At the PBEsol level, hexagonal TiZrSnC (P-6m2, #187) shows a phonon-limited resistivity at 300 K of 18.0 μΩ cm. According to HSE06, orthorhombic AgSn4 (Ccce, #68) (remark: doubtful) has a density of states within about 0.2 eV of the Fermi level of 0.401 states/eV per atom. According to PBEsol, tetragonal Ba4MgZn (P4/mmm, #123) has a bulk modulus of 14 GPa. At the PBEsol level, orthorhombic BaSrCaAs2 (Cmc21, #36) (remark: without LO-TO splitting) shows a highest zone-center phonon of 241 cm⁻¹.